Simulation summary

r2SCAN-D4//ωB97X-D3(BJ) run on splitting of a free CH2F2 molecule into neutral CHF2 and H fragments (remark: not checked against measurements) finished: D_0 = 4.06 eV
PBE0-D3(BJ)//ωB97X-D3(BJ) run on gas-phase reaction HfCl4 + B(OH)(OSiH3)2 → Hf(OB(OSiH3)2)Cl3 + HCl, second reactant: a molecular model of boron's hydroxyl; surface modeled: silica (remark: not checked against measurements; the saddle lies below the separated products; another of the model's groups binds in the highest saddle, which may lie too low) finished: activation enthalpy at 298 K relative to the separated reactants on the singlet surface = -0.7 kJ/mol
HSE06 on r2SCAN geometries run on amorphous indium gallium zinc oxide with an atomic ratio of In:Ga:Zn = 1:1:2, Zn atom (bonded to 4 O at 1.93 to 2.04 Å) (the lower in coupling of 2 such), pristine, quenched model 4 (remark: such values missed their lab check; a learned potential made the glass) finished: ⁶⁷Zn C_Q = -15.2 MHz
r2SCAN on r2SCAN+rVV10 geometries run on 2H-MoSe2 (P63/mmc) with Ta on 2% of the Mo sites (3.2×10²⁰ cm⁻³), bulk layered crystal, periodic array of neutral dopants, at the undoped r2SCAN+rVV10 lattice, no spin-orbit coupling (remark: the same calculation in HSE06 missed its lab check) finished: calculated hole-induced band gap change in the pristine host (jellium model, equal carrier density) = 0.004 eV, Drude effective mass of the pure host with as many valence-band holes on a homogeneous negative background = 0.963 m₀, unscreened intraband plasma energy ħω_p of the undoped host cell charged with an equal number of holes in jellium = 0.680 eV
r2SCAN+rVV10 run on clean Ru(0001) surface, reaction Ru(EtCp)2 → C14H17Ru* + H* (by C-H scission; Ru(EtCp)2 = bis(ethylcyclopentadienyl)ruthenium) at a full inhibitor layer of thiophene (bound by thiophene → C4H4S*; 2.5 per nm²), less one molecule per cell,, in-plane cell area 1.57 nm² (remark: not checked against measurements; an unconfirmed saddle) finished: transition-state energy relative to the separated reactants = -0.41 eV, activation energy from the adsorbed state = 0.80 eV, E_TS(inhibited) − E_TS(uninhibited), each at its best site = 1.88 eV
PBE0-D3(BJ)/SMD//B3LYP-D4 run on F⁻-promoted hydrolytic cleavage of the Si–N bond of Si(NH2)3-N(SiH3)2 (a cluster representing silicon nitride) in water, 3 additional explicit water molecules, 1 M etchant, associative mechanism (remark: this method missed its lab check) finished: Gibbs free energy of the reactant complex relative to the separated reactants at 25 °C = 18.0 kJ/mol, Gibbs activation energy ΔG‡ of TS1 measured from the separate reactants (2 H transfers with formation of the Si-O bond, 25 °C) = 83.4 kJ/mol, G_rel of the intermediate (adduct, 25 °C, separated reactants as reference) = 8.9 kJ/mol, relative Gibbs energy of TS2 at 25 °C (Si-N cleavage and 2 H transfers, separated reactants set to zero) = 84.6 kJ/mol, Gibbs free energy change from the separated reactants to the product complex at 25 °C = -15.5 kJ/mol
HSE06 on r2SCAN geometries run on aluminum nitride AlN (P63mc), periodically ordered alloy containing 1 B_Al per 6 Al lattice sites, wurtzite phase, neutral Al5BN6 cell with P31m symmetry, under uniaxial tensile stress in the [0001] direction (remark: on a coarse k-mesh that may miss the band edges) finished: band gap at the r2SCAN peak stress (highest occupied to lowest unoccupied level, zero if the solute adds carriers) = 5.17 eV
LAK on r2SCAN geometries run on amorphous InGaZnO4 (cooled at 3 K/ps), O atom (bonded to 1 In, 1 Ga and 2 Zn at 1.97 to 2.14 Å), defect-free, quenched sample 1 (remark: such values missed their lab check; a learned potential made the glass) finished: ¹⁷O QCC (C_Q) = -0.97 MHz
DFT (PBEsol) run on tetragonal (P42/nmc) HfO2 with Ga on 18.8% of the cation sites and compensating vacancies on 4.69% of the O sites, stress-free, one quasi-random Hf26Ga6O61 cell (remark: not checked against measurements; the tetragonal cell is distorted, and is tetragonal only on average) finished: calculated energy gap (counting any defect levels) = 3.9 eV
r2SCAN+rVV10//rev-vdW-DF2 run on COOH(a) → CO2(a) + H(a) on the Si-terminated (111) face of CoSi2 (remark: not checked against measurements) finished: surface reaction energy ΔE, each adsorbate in its own cell = -0.39 eV
scalar-relativistic CCSD(T) run on chlorine–gallium neutral-atom pair in isolation, lowest-energy electronic solution found, vs. two non-interacting atoms (remark: not checked against measurements) finished: V(r = 0.2 Å) = 9909.3 eV, V(r = 0.25 Å) = 6140.9 eV, V(r = 0.3 Å) = 3956.0 eV, V(r = 0.35 Å) = 2669.4 eV, V(r = 0.4 Å) = 1883.5 eV, V(r = 0.45 Å) = 1379.5 eV
DFT-LDA run on polar orthorhombic (Pca21) Hf0.5Zr0.5O2 with Ce on 6.25% of the cation sites, clamped to the polar phase's (001) plane at -1% biaxial strain, in its own lowest orientation, one quasi-random Hf15Zr15Ce2O64 cell (remark: not checked against measurements) finished: calculated energy gap (counting any defect levels) = 2.2 eV
optB88-vdW//rev-vdW-DF2 run on CH2CH(a) → CH2C(a) + H(a) on the Si-terminated (111) face of NiSi2 (remark: not checked against measurements) finished: surface reaction energy ΔE, each adsorbate in its own cell = 0.59 eV
r2SCAN+rVV10 run on B2H6/Si(111):H, with each top-layer Si bonded to a single H, not dissociated, surface concentration 0.87E14 cm-2 finished: total Bader charge summed over the adsorbate atoms, net of nuclear charge = -0.02 e, adsorption-induced vacuum level shift = -0.01 eV
transition-state theory on r2SCAN+rVV10 run on clean W(110) surface, reaction [C2H3O2]* + Ru(tmm)(CO)3 → [C2H3O2]Ru(tmm)(CO)2* + CO (Ru(tmm)(CO)3 = tricarbonyl(trimethylenemethane)ruthenium) at a full inhibitor layer of acetic acid (bound by AcOH → C2H3O2* + ½ H2; 7.4 per nm²), 10 Pa gas pressure, 1.48 nm² cell (remark: not checked against measurements; an unconfirmed saddle; with estimated vibrations) finished: Arrhenius activation energy at 250 °C, relative to the adsorbed state = 1.54 eV, log10 of the prefactor of the reaction from the adsorbed state in s⁻¹ at 250 °C = 10.3, common logarithm of the forward reaction rate coefficient (per second, from the adsorbed state) at 250 °C = -4.5, decadic logarithm of the reverse reaction rate constant, k in s⁻¹, at 250 °C = 5.9, log10 of the reaction probability at 250 °C = -19.4
r2SCAN ΔSCF on r2SCAN+rVV10 geometries run on distorted cubic TaN(100) without adsorbates, Si atom (in SiH3; bonded to 3 H, and to 2 Ta of the surface; one of 2 alike) of reacted Si2H6 (split into 2 × SiH3 (on Ta)), adsorption density 0.65 nm⁻² (remark: not checked against measurements; the thin slab distorts; the surface is metastable, as it has a lower form; the slab is probably too thin, so it may be 0.4 eV off; other products may be lower) finished: Si 2p3/2 core-level shift relative to Si bonded to 3 H and one Si in gas-phase Si2H6 after adding the work function of the adsorbate-free surface = -3.15 eV, initial-state component of the Si 2p3/2 binding-energy shift with respect to Si bonded to 3 H and another Si in the free Si2H6 molecule (vacuum-referenced by adding the adsorbate-free surface's work function) = -0.50 eV, final-state relaxation component of the Si 2p3/2 chemical shift referenced to Si bonded to 3 H and Si in the free Si2H6 molecule after adding the work function of the surface without the adsorbate = -2.65 eV
r2SCAN+rVV10 run on a free-standing (112) film of 8 cation layers cut from tetragonal (P42/nmc) HfO2, indexed on a 3.6 × 3.6 × 5.2 Å cell, with 1 × (O replaced by NH) on each face per 36 Å² cell (remark: not checked against measurements; it may have no barrier to the lower form; sensitive to the arrangement of H; only metastable; the k-mesh can miss a band edge) finished: electron affinity from the bulk CBM, averaged over both surfaces = 2.18 eV
DFT (PBEsol) run on defective SrTiO3 in the perovskite structure with 1 O vacancy and 1 Ti-site Mg per 8 f.u., most stable configuration found, fully relaxed, P1 symmetry, pseudocubic a ≤ b ≤ c (remark: not checked against measurements) finished: unit-cell dimension a = 3.884 Å, lattice constant b = 3.894 Å, unit cell parameter c = 3.907 Å, volume per formula unit = 59.10 Å³, average M–X–M angle between connected octahedra = 171.2 degrees
scalar-relativistic Hartree-Fock run on an isolated pair of neutral Ta and W atoms, lowest electronic state found, relative to the separate atoms (remark: not checked against measurements) finished: V(r = 0.45 Å) = 7152.7 eV, V(r = 0.5 Å) = 5022.6 eV, V(r = 0.6 Å) = 2543.8 eV, V(r = 0.7 Å) = 1363.7 eV, V(r = 0.8 Å) = 768.5 eV, V(r = 0.9 Å) = 445.4 eV
ωB97M-V/SMD//B3LYP-D4 run on oxidation of the Ge–Si bond in the SiGe cluster model Ge(SiH3)(OH)2-SiH3 by Br2 in aqueous solution, oxidation by a one-step mechanism, 1 mol dm⁻³ etchant, 3 explicit water molecules added (remark: this method missed its lab check; the change with temperature is unreliable; ωB97M-V's barriers for Ge and SiGe are far above those from measured etch rates) finished: ΔG‡(80 °C, largest rise from reactants or any earlier minimum) = 100.1 kJ/mol, common logarithm of the transition-state theory (TST) rate per bond per second in 1 molar etchant at 80 °C = -1.9
HSE06 hybrid DFT run on β-Ga2O3 (C2/m), substitutional N on the O site complexed with a Ga vacancy, lowest-energy configuration for each charge state (remark: not checked against measurements) finished: relaxation volume of the defect with charge +3, electron chemical potential at the VBM = -0.1 Å³, relaxation volume for q = +3, E_F at the CBM = 22.1 Å³
ωB97X-D3(BJ) run on gas-phase ligand exchange Ir(acac)(cod) + SiH2Cl2 → Ir(cod)Cl + SiH2ClOC(CH3)(CHC(CH3)(O)), acac: acetylacetonate, cod: 1,5-cyclooctadiene finished: Δ_rS(298 K, 1 bar) = 33.4 J/(mol K), vibrational zero-point term in Δ_rH = 0.3 kJ/mol
r2SCAN+rVV10 run on HfO2:Ca (Pca2₁, 6.25% cation-site substitution, 3.12% of O sites vacant for charge balance), film orientation (001), biaxial strain 0%, alloy model: one Hf30Ca2O62 SQS, domain state: single, tensor axes: 1 = long axis, 3 = P direction from the fluorite reference (remark: not checked against measurements) finished: d33,eff of a clamped film along the film normal = -3.08 pm/V
PBE0-D3(BJ) on r2SCAN+rVV10 geometries run on H-free amorphous silicon oxycarbide with 9 at.% C (Si42C10O64 model), reaction Si-O + HCl → Si-Cl + H-O of one molecule with one Si-O bond, 3-bond average, typical sites (remark: barely checked against measurements; the glass is a bond-switching model; probably about 0.2 eV too low, to judge by coupled cluster on molecules; at some sites the attacked bond doesn't fully break) finished: E_TS (vs. free gas + empty glass) = 1.62 eV, ΔE‡ relative to the molecule's lowest minimum beside the bond = 1.63 eV